crystal	symmetry	method	enthalpy of formation [eV/atom]
BBeLaO$_{4}$	P3, No. 143	DFT-r2SCAN	-3.07